Q: What does r²SCAN give for LiSr2Ac3Al2Ta2O15 (space group R-3c)?
A: The formation energy is -3.40 eV/atom.

Task: estimate the r²SCAN result for ScAsTe (space group Pnma).
Answer: rigidity modulus 47 GPa and modulus of elasticity in tension 117 GPa

Task: estimate the r²SCAN result for Cu4CdSn (space group P-6m2).
Answer: formation energy 0.12 eV/atom

Task: estimate the r²SCAN result for the (20-1) surface plane of Ni4BeSi (space group C2/m) (spin-unpolarized).
Answer: specific surface energy 2.15 J/m^2

Task: estimate the r²SCAN result for the (110) surface plane of Pb3O4 (space group P4_2/mbc).
Answer: specific surface energy 0.28 J/m^2

In the lab, Ca3Al2Ge3O12 (garnet, Ia-3d) shows an optical gap of 6.0 eV (approximate, absorption edge near 210 nm, diffuse reflectance).
Task: estimate the HSE06 result for Ca3Al2Ge3O12 (space group I4_1/acd).
Answer: calculated band gap 5.41 eV

Measurements on MgTe (phase not stated) find a band gap of 3.49 eV.
Q: What does HSE06 with spin-orbit coupling give for MgTe (space group P4/nmm)?
A: The calculated band gap is 2.23 eV.

Task: estimate the DD-RSH-CAM with spin-orbit coupling result for Ge3P4 (space group P-43m).
Answer: calculated DD-RSH-CAM minimum direct gap minus fundamental gap 0.04 eV

Q: What does strained cells' levels (r2SCAN, without spin-orbit coupling) give for LiZrNiIn (space group F-43m) (temperature: 600, bands: hse06, carriers: holes, doping: 19)?
A: The deformation potential E_def of the valence band is 1.6 eV.

Q: What does HSE06 give for Ba2Sc2SnS6 (space group P-1)?
A: The calculated minimum direct energy gap is 2.39 eV.

Measurements on Ti (P63/mmc) find a mean surface energy of 1.7 J/m².
Task: estimate the r2SCAN+D4 result for the (0001) surface of Ti (space group R-3m).
Answer: specific surface energy 2.12 J/m^2

Task: estimate the r²SCAN result for Cu3NbTe2S2 (space group Cmm2).
Answer: atomic volume 23.5 A^3/atom

Task: estimate the r²SCAN result for BSO4F (space group P3).
Answer: low-frequency dielectric constant 3.9

Q: What does r²SCAN give for Mg2PbN (space group R-3m)?
A: The formation energy is -0.52 eV/atom.

Task: estimate the r²SCAN result for ZnAl2GeN4 (space group Pmn21).
Answer: magnetic moment per atom 0.00 μ_B/atom

Task: estimate the r²SCAN result for CaYO2F (space group R3m).
Answer: magnetic moment per atom 0.00 μ_B/atom

Task: estimate the r²SCAN result for Hg2TeF5 (space group P41212).
Answer: minimum principal-axis plasma energy ħω_p,min 0.02 eV, ratio of the two largest principal plasma energies (smaller/larger) 1, planar-surface αs 54 %, light transmittance τv of a layer of thickness 10 nm under daylight illumination 98 %, negative of the ratio of the real to the imaginary part of the permittivity at 633 nm 0.00 and reflectance at 633 nm 56 %

Q: What does r²SCAN give for vaterite-type YbBO3 (space group C2/c) (remark: the magnetic order is undecided)?
A: The magnetic moment per atom is 0.20 μ_B/atom.

Q: What does r2SCAN+U give for the (130) surface plane of FeSn2SbO8 (space group Cmmm) (remark: may be polar)?
A: The specific surface energy is 1.52 J/m^2.

Task: estimate the r²SCAN result for K3Fe2Sc(SeO3)6 (space group P-31m).
Answer: atomic volume 18.4 A^3/atom

Q: What does r²SCAN give for Ca7Pb6La2Ge6Si3O34 (space group Pm)?
A: The formation energy is -2.52 eV/atom.

Q: What does r2SCAN+U give for CuBe4O4F (space group P3m1)?
A: The calculated minimum direct energy gap is 3.31 eV.

Q: What does r²SCAN give for BaSr4MoN4 (space group P4/nbm) (remark: the magnetic order is undecided)?
A: The highest magnetic moment on any atom is 0.07 Bohr magnetons, the magnetization is 0.06 T and the magnitude of the spin polarization at the Fermi level is 35 %.

Task: estimate the r²SCAN result for the (110) surface plane of AcInBiSb (space group P2_1/m).
Answer: vacuum work function 3.64 eV

Task: estimate the r2SCAN+D4 result for the (201) surface of SbTeBr (space group Pnma).
Answer: specific surface energy 0.18 J/m^2

Q: What does r2SCAN+rVV10 give for the (110) surface of Tl2SiTe4 (space group P21/c)?
A: The specific surface energy is 0.24 J/m^2.

Task: estimate the r²SCAN result for MgHf2CoNi2Sb3 (space group Pnma).
Answer: formation energy -0.41 eV/atom

Q: What does r²SCAN give for Sc3NbN4 (space group Pm-3m) (spin-orbit: if heavy)?
A: The ρ(300 K) for 8 nm × 8 nm wire (r2SCAN, SOC-corrected where applicable) is 29.1 micro-ohm cm.

Task: estimate the HSE06 result for Hf4O5N2 (space group I4cm).
Answer: calculated band gap 4.13 eV

Q: What does r2SCAN+rVV10 give for HgCd2Pt3Te6Cl6 (space group P-31m)?
A: The density is 6.91 g/cc, the energy relative to competing phases is 29 meV atom⁻¹ and the cohesion energy is 3.28 eV/atom.

Q: What does HSE06 give for MoB2S4 (space group R-3m)?
A: The calculated minimum direct energy gap is 2.44 eV.

Task: estimate the r²SCAN result for Cr4Ga (space group R-3m).
Answer: bulk modulus B 110 GPa